Computed values

formula	space group	system	functional	volume per atom [A^3/atom]
CdS2SeSn2	P3m1	-	PET-MAD-S 1.6 (machine-learned potential)	24.1
AuBa2Pt	Amm2	at 3 GPa	optB88-vdW	29.5